DFT results

Crystal & System & Functional & Remark & H binding energy, positive when bound, referenced to 2 separate H_i 2.1 Å into a-Al2O3, E_F at mid-gap of a-Al2O3 [eV] \\
\hline
V_O–2H complex near the interface of a-Al2O3 on a-SiO2 & 1.2 Å into the amorphous Al2O3 from interface 1 & r²SCAN & one site in one model; includes a wider rearrangement of the stack; an unsure charge correction; a lower structure may be missing; not checked against measurements & 1.09 \\